DFT results

At the ωB97M-V//r²SCAN+rVV10 level, ZrCl4 on a Si(100)-(2×1) slab whose dimer atoms each carry one Cl (coverage 0.85 per nm², intact) (remark: not checked against measurements) shows an adsorption energy (negative if bound) of -0.39 eV.
According to HSE06 + transition-state theory with r²SCAN prefactors, H_i in a-Ga-Zn-O (Ga:Zn = 5:1) (remark: a learned potential made the glass; the activation energy is too high, to judge by measurements) has a σ(Ea) of the defect diffusivity across samples, q = +1, T = 100–400 °C of 0.31 eV.
According to optB88-vdW//r²SCAN+rVV10, the reaction Ru(EtCp)2 → C14H17Ru* + H* (by C-H scission, on the surface's metal atoms; Ru(EtCp)2 = bis(ethylcyclopentadienyl)ruthenium) on Ru(0001) with a (2×2) overlayer of 0.25 ML O in hcp hollow sites (1.01 nm² cell) (remark: not checked against measurements) has an adsorbed-product state energy with respect to the isolated reactants (with annealing of the surface) of -1.24 eV.
According to ωB97X-D3(BJ), gaseous AlH2(NH2) (name: amidodihydridoaluminium) has an energy of zero-point vibrations of 1.064 eV, a lowest vibrational frequency in the harmonic approximation of 429 1/cm and a harmonic wavenumber of the highest-frequency mode of 3701 1/cm.
According to r²SCAN+rVV10, Mg-doped layered hexagonal ZnO (33.3% of cation sites, layers held flat) (clamped to the wurtzite phase's (0001) plane at +3% biaxial strain, one quasi-random Zn32Mg16O48 cell) (remark: not checked against measurements) has a lattice constant a of 3.336 Å and a c lattice parameter of 4.492 Å.
At the r²SCAN+rVV10 level, an orthorhombic (Pca2_1) HfO2(001) ferroelectric capacitor with B-terminated TiB2(0001) electrodes at zero bias (8 cation planes thick, AlB2-type TiB2 strained to fit the film, abrupt single-domain model, polarization counted from cubic fluorite) (remark: not checked against measurements) shows an out-of-plane polarization at the film center normalized to the bulk value of 116 %.
According to LAK + Landauer transport, chlorine occupying ruthenium sites at a Σ7 (321)/[-111] symmetrical tilt boundary in RuAl with the CsCl structure (3.0 solute atoms per nm²) (remark: the same calculation in r2SCAN missed its lab check on pure metals' clean boundaries; the solute changed the boundary's structure; may not be converged) has a ΔγGB (specific resistance change from the clean GB) of 0.97 fΩ m², a RA of 2.15 fΩ m², a mean electron reflectance of 74.5 % and a Landauer conductance per unit area of 0.3472 ×10¹⁵ S/m².
According to PBE0-D3(BJ), the gas-phase reaction ZrCp(OiPr)3 → ZrCp(OH)(OiPr)2 + propene has an absolute wavenumber of the transition state's imaginary normal mode of 1833 1/cm, a C···H separation in the TS structure for the bond undergoing scission of 1.318 Å, an O···C separation in the TS structure for the bond undergoing scission of 2.009 Å and a TS O-H bond distance (bond being made) of 1.332 Å.
According to HSE06 on r²SCAN geometries, a Ga atom (bonded to 4 O; 3.97 Å from the defect) at interstitial H (charge -1; as H on metal; nearest metals Zn at 1.7 Å, Zn at 1.7 Å, Ga at 3.3 Å, Zn at 3.5 Å and In at 3.7 Å) in amorphous InGaZnO4 of low density (5.53 g/cm³) (remark: such values missed their lab check; a learned potential made the glass; usually not the lowest form at this charge) has a ⁷¹Ga NMR quadrupolar coupling parameter C_Q of -15.9 MHz.
At the PBE0-D3(BJ)//ωB97X-D3(BJ) level, the capture of a free electron by vapor-phase AgCl(CO) with dissociation to AgCl⁻ + CO (remark: not checked against measurements) shows a 0 K thermochemical threshold energy of -0.37 eV.
At the r²SCAN-D4//ωB97X-D3(BJ) level, the gas-phase dissociative ionization e⁻ + pyridine → C5H4N⁺ (SMILES [c]1ccncc1) + H + 2 e⁻ shows a 0 K thermochemical threshold energy of 12.90 eV.
According to transition-state theory on r²SCAN-D4//PBE0-D3(BJ), the gas-phase reaction Si(NEt2)4 + HF → SiF(NEt2)3 + HNEt2 (remark: not checked against measurements; the barrier from the reactants' complex may be much higher) has a log10 of the pseudo-first-order rate constant in s⁻¹ at 100 Pa of co-reactant and 200 °C of -1.7, a log10 of the pseudo-first-order rate constant in s⁻¹ at 100 Pa of co-reactant and 300 °C of -1.0 and a log10 of the pseudo-first-order rate constant in s⁻¹ at 100 Pa of co-reactant and 400 °C of -0.6.